DFT results

An O atom (bonded to 1 In and 2 Ga; 2.91 Å from the defect) at an O vacancy (charge +2; the missing O was bonded to 1 In and 2 Ga; nearest metals Ga at 2.1 Å, Ga at 2.4 Å, In at 2.5 Å, Ga at 3.6 Å and Ga at 3.6 Å) in non-crystalline In-Ga oxide of metal composition In:Ga = 1:5 was studied in r²SCAN (remark: not checked against measurements; a learned potential made the glass; includes a lasting rearrangement of the glass; without the cell's charged background, about 0.2 eV higher per unit of positive charge; with the core hole its sign may differ), where its initial-state O 1s binding energy relative to the average for oxygen in the defect-free film equals 0.51 eV and its O 1s BE shift (initial state only, same atom, defective minus pristine) equals 0.36 eV.
Within r²SCAN, an O atom (bonded to 4 Zn; 2.79 Å from the defect) at interstitial H (charge -1; as H on metal; nearest metals Zn at 1.7 Å, Ga at 1.7 Å, Zn at 2.7 Å, Zn at 3.0 Å and Zn at 3.1 Å) in non-crystalline Ga-Zn oxide of metal composition Ga:Zn = 1:2 (remark: not checked against measurements; a learned potential made the glass; usually not the lowest form at this charge; without the cell's charged background, about 0.2 eV higher per unit of positive charge; with the core hole its sign may differ) is found to have an initial-state O 1s binding energy relative to the average for oxygen in the defect-free film of -0.06 eV and an O 1s BE shift (initial state only, same atom, defective minus pristine) of -0.05 eV.
Within r²SCAN, an O atom (bonded to 4 Zn; 3.80 Å from the defect) at an O vacancy (charge 0; the missing O was bonded to 2 Ga and 1 Zn; nearest metals Ga at 1.5 Å, Ga at 1.6 Å, Zn at 2.4 Å, Ga at 3.3 Å and Zn at 3.5 Å) in amorphous phase of In-Ga-Zn-O with 1:3:6 cation stoichiometry (remark: not checked against measurements; a learned potential made the glass; with the core hole its sign may differ) is found to have an initial-state O 1s binding energy relative to the average for oxygen in the defect-free film of 0.59 eV and an O 1s BE shift (initial state only, same atom, defective minus pristine) of 0.42 eV.
An O atom (bonded to 3 Ga; 3.66 Å from the defect) at interstitial H (charge +1; as a hydroxyl; nearest metals Ga at 2.3 Å, Ga at 2.4 Å, Ga at 2.5 Å, Ga at 2.6 Å and Ga at 3.4 Å) in non-crystalline Ga-Zn oxide of metal composition Ga:Zn = 5:1 was studied in r²SCAN (remark: not checked against measurements; a learned potential made the glass; includes a lasting rearrangement of the glass; without the cell's charged background, about 0.2 eV higher per unit of positive charge; with the core hole its sign may differ), where its initial-state O 1s binding energy relative to the average for oxygen in the defect-free film equals 0.08 eV and its O 1s BE shift (initial state only, same atom, defective minus pristine) equals 0.24 eV.
Within r²SCAN, an O atom (bonded to 3 Ga; 3.14 Å from the defect) at interstitial H (charge -1; as H on metal; nearest metals Ga at 1.6 Å, Ga at 3.3 Å, Ga at 3.4 Å, Ga at 3.5 Å and Ga at 3.5 Å) in non-crystalline Ga-Zn oxide of metal composition Ga:Zn = 2:1 (remark: not checked against measurements; a learned potential made the glass; usually not the lowest form at this charge; without the cell's charged background, about 0.2 eV higher per unit of positive charge; with the core hole its sign may differ) is found to have an initial-state O 1s binding energy relative to the average for oxygen in the defect-free film of 0.11 eV and an O 1s BE shift (initial state only, same atom, defective minus pristine) of -0.15 eV.
An O atom (bonded to 1 In, 1 Ga and 1 Zn; 3.15 Å from the defect) at an O vacancy (charge 0; the missing O was bonded to 1 In, 1 Ga and 1 Zn; nearest metals Ga at 1.6 Å, Zn at 1.6 Å, In at 1.9 Å, Ga at 3.5 Å and Ga at 3.6 Å) in a-InGaZnO₄ model prepared by cooling at 3 K/ps was studied in r²SCAN (remark: not checked against measurements; a learned potential made the glass; with the core hole its sign may differ), where its initial-state O 1s binding energy relative to the average for oxygen in the defect-free film equals -0.40 eV and its O 1s BE shift (initial state only, same atom, defective minus pristine) equals 0.08 eV.
Within r²SCAN, an O atom (bonded to 2 Ga; 1.65 Å from the defect) at interstitial H (charge +1; as a hydroxyl; nearest metals Ga at 2.4 Å, In at 2.8 Å, Ga at 2.8 Å, In at 3.0 Å and Ga at 3.1 Å) in non-crystalline In-Ga oxide of metal composition In:Ga = 1:2 (remark: not checked against measurements; a learned potential made the glass; without the cell's charged background, about 0.2 eV higher per unit of positive charge; with the core hole its sign may differ) is found to have an initial-state O 1s binding energy relative to the average for oxygen in the defect-free film of -0.41 eV and an O 1s BE shift (initial state only, same atom, defective minus pristine) of 0.56 eV.
Within r²SCAN, an O atom (bonded to 1 In, 2 Ga and 1 Zn; 3.21 Å from the defect) at interstitial H (charge -1; as a hydroxyl; nearest metals Zn at 2.4 Å, Ga at 2.5 Å, In at 2.6 Å, Zn at 2.7 Å and Zn at 2.7 Å) in amorphous In-Ga-Zn oxide (In:Ga:Zn = 1:4:1) (remark: not checked against measurements; a learned potential made the glass; it may ionize in a larger cell; metals trap two of the electrons, and in HSE06 such forms are almost never as stable as charge +1; without the cell's charged background, about 0.2 eV higher per unit of positive charge; with the core hole its sign may differ) is found to have an initial-state O 1s binding energy relative to the average for oxygen in the defect-free film of 0.12 eV and an O 1s BE shift (initial state only, same atom, defective minus pristine) of 0.01 eV.